According to DFT-PBE, ordered ScTa<sub>0.5</sub>Nb<sub>0.5</sub>O<sub>4</sub> (space group Cmmm, no. 65) (periodic 1/1 multilayer) has a hole mass (harmonic mean over directions) of 2.218 m_e. At the DFT-r2SCAN level, ordered Cs<sub>0.5</sub>Rb<sub>0.5</sub>CuS<sub>2</sub> (space group Amm2, no. 38) (periodic 3/3 multilayer) shows a mean electron mass of 1.22 m_e. According to DFT-r2SCAN, ordered Mg<sub>0.5</sub>Cd<sub>0.5</sub>SiAsP (space group C2, no. 5) (periodic 1/1 multilayer) has a mean distance from As to its 4 nearest neighbours of 2.482 Å and a mean distance from P to its 4 nearest neighbours of 2.419 Å. At the DFT-r2SCAN level, hcp Ni (space group P6<sub>3</sub>/mmc, no. 194) shows a density of states within about 0.4 eV of the Fermi level of 1.562 states/eV per atom, a spin polarisation near the Fermi level of -82.25 % and a largest spin moment on one atom of 0.788 μB. As measured, Ni (fcc, Fm-3m) has an ordered moment of 0.6 μB (for Ni, 0 K, neutron diffraction). At the PBE0@PBE level, a 2D sheet of HfSe<sub>2</sub> shows a calculated band gap of 1.98 eV. At the r2SCAN+rVV10 level, a 2D sheet of FeBr<sub>2</sub> (bilayer, one layer rotated by 180°, Br directly above Br) shows a density of states within about 0.2 eV of the Fermi level of 0.835 states/eV per atom, a spin polarisation near the Fermi level of -100 %, a largest spin moment on one atom of 3.579 μB and a binding energy of the two layers of 0.137 J/m². At the DFT (LDA) level, a sheet of NiClBr (two layers, turned 180°, Cl over Cl) shows a largest spin moment on one atom of 1.334 μB and a binding energy of the two layers of 0.181 J/m². According to PET-OMAD-S (machine-learned potential), TaAs2 (space group I4/mmm) has an energy of formation of -0.30 eV/atom. According to DFT-PBEsol, TiVCo<sub>4</sub>Sn<sub>2</sub> (space group P4/nmm, no. 129) (periodic 2/2 multilayer) (remark: doubtful) has a density of states within about 0.4 eV of the Fermi level of 0.721 states/eV per atom and a spin polarisation near the Fermi level of 25.30 %. According to DFT-PBE, CuTaO<sub>3</sub> (space group R-3c, no. 167) (remark: doubtful) has a hole mass (harmonic mean over directions) of 2.188 m_e. At the DFT-PBEsol level, PbSnSeS (space group P4/mmm, no. 123) shows a density of 6.951 g/cm³, a mean distance to the nearest neighbour of 2.963 Å, a lattice constant a of 4.191 Å, a lattice constant c of 5.943 Å and a mean distance from S to its 6 nearest neighbours of 2.966 Å. According to GFN1-xTB (tight binding), ordered MoS<sub>0.5</sub>Se<sub>1.5</sub> (space group P3m1, no. 156) (remark: doubtful: it relaxed to a cell whose proportions differ from the given one's by over 8%) has a mean electron mass of 0.91 m_e.